Computed values

With r²SCAN, by a search for non-collinear orders, we obtain for trigonal FePd<sub>2</sub>Al<sub>3</sub> [P-3m1, trigonal] a net magnetisation with non-collinear spins allowed of 0.00 μB per formula unit.

Calculations on hexagonal LiCo<sub>6</sub>P<sub>4</sub> [P-6m2, hexagonal] with r2SCAN yield an incompressibility of 211 GPa.

With r2SCAN, we obtain for TaW4C5 [Amm2] a shear modulus of elasticity of 258 GPa and an elastic modulus (E) of 631 GPa.

Calculations on orthorhombic Y<sub>2</sub>CoRu<sub>2</sub> [Cmce, orthorhombic] with r2SCAN yield a shear modulus of elasticity of 25 GPa and an elastic modulus (E) of 70 GPa.

With r²SCAN+rVV10, we obtain for tetragonal InGe<sub>2</sub>Sb [I-42d, tetragonal] a net magnetization of 0.0 μB per atom.

Calculations on tetragonal magnesium selenide [I4/mcm, tetragonal] with HSE06 yield a theoretical minimum direct energy gap of 3.08 eV and a theoretical E<sub>g</sub>^SOC of 2.91 eV. Experiment gives MgSe (zinc blende, F-43m) a band gap of 4.05 eV (300 K).

Calculations on cubic Ti<sub>5</sub>Cu<sub>8</sub>Zn<sub>3</sub> [Pm-3m, cubic] with PBEsol yield an average volume per atom of 13 Å³/atom.

With r2SCAN, we obtain for monoclinic SrCuZnF<sub>7</sub> [P2<sub>1</sub>/c, monoclinic] a mass per unit volume of 4.49 g/cm^3, a formation energy ΔE<sub>cp</sub> relative to the most competing phases of -10 meV atom⁻¹ and a cohesive energy (E<sub>coh</sub>) of 4.06 eV/atom.

Calculations on monoclinic Pb<sub>2</sub>ScOsO<sub>6</sub>(10-1) [C2/m, monoclinic] with r2SCAN yield a surface formation energy of 1.0 J m-2.

Calculations on monoclinic Ca<sub>3</sub>Ag<sub>4</sub>Au<sub>3</sub> [P2<sub>1</sub>/m, monoclinic] with r2SCAN yield an average volume per atom of 22 Å³/atom.

Calculations on Y4Zr4O5N4I6 [I-4m2] with r²SCAN+rVV10 yield a heat of formation of -2.5 eV/atom.

Calculations on cubic titanium arsenide [Fm-3m, cubic] with r²SCAN+rVV10 yield a heat of formation of -1.0 eV/atom. Experiment gives TiAs (P63/mmc) a formation enthalpy of -35.8 kcal/mol (298 K).

Calculations on Heusler Co<sub>2</sub>FeSi with r2SCAN yield an average volume per atom of 11 Å³/atom.

With r2SCAN, we obtain for cubic Zr<sub>2</sub>MnRu [Fm-3m, cubic] a shear modulus of elasticity of 46 GPa and an elastic modulus (E) of 121 GPa.

Calculations on C14 TiMn<sub>2</sub> (double counting: fixed, kelvin: 600) with PBEsol+DMFT at 600 K with a fixed double counting, paramagnetic yield a DMFT gap in the paramagnetic phase of 0.0 eV, a m*/m<sub>band</sub> (DMFT) of 2.00, a DMFT electronic specific heat coefficient per formula unit of 25.6 mJ/(mol K²), a long-time local moment from DMFT of 1.00 Bohr magnetons and a DMFT local moment μ<sub>loc</sub> (instantaneous) of 2.33 Bohr magnetons.

Calculations on tetragonal Sc<sub>2</sub>MoN [P4/nmm, tetragonal] (compare: mixture) with BEEF-vdW yield an energy of formation ΔE<sub>f</sub> at the BEEF-vdW level of -0.941 eV/atom, a Bayesian error estimate for the energy of formation (BEEF-vdW) of 0.160 eV/atom, an uncertainty in the energy above the competing-phase mixture of 35 meV atom⁻¹ and a fraction of ensemble samples in which its formation from the competing phases is energetically favourable of 33 %.

Calculations on Lu2In3P5 [Cmc21] with r²SCAN+rVV10 yield an average volume per atom of 27 Å³/atom.

Calculations on monoclinic BaNiTe<sub>3</sub> [C2/m, monoclinic] with r2SCAN yield a mass per unit volume of 6.19 g/cm^3, a formation energy ΔE<sub>cp</sub> relative to the most competing phases of 58 meV atom⁻¹, a cohesive energy (E<sub>coh</sub>) of 3.63 eV/atom and a D(E<sub>F</sub>) of 0.27 per eV per atom.

Calculations on monoclinic titanium borate [C2/c, monoclinic] with r2SCAN yield a highest magnetic moment on any atom of 0.74 Bohr magnetons, a magnetization of 0.25 T and a ferromagnetic stabilization energy relative to the lowest competing magnetic order of 3 meV per magnetic atom.

With r²SCAN+U, we obtain for FeAlO3 [C2/m] a shear modulus of elasticity of 75 GPa and an elastic modulus (E) of 195 GPa.

Calculations on tetragonal Mo<sub>3</sub>Bi [I4/mmm, tetragonal] with r²SCAN+rVV10 yield a mass per unit volume of 10.47 g/cm^3, a formation energy ΔE<sub>cp</sub> relative to the most competing phases of 37 meV atom⁻¹, a cohesive energy (E<sub>coh</sub>) of 5.10 eV/atom and a D(E<sub>F</sub>) of 0.53 per eV per atom.

Calculations on Zn2MoSiN4 [P63/mmc] with r2SCAN yield an average volume per atom of 10 Å³/atom.

Calculations on orthorhombic YIn<sub>3</sub>N<sub>4</sub> [Pbam, orthorhombic] with r2SCAN yield a net magnetization of 0.0 μB per atom.

Calculations on HfNbNi2 [P21/m] with r2SCAN yield a net magnetization of 0.0 μB per atom.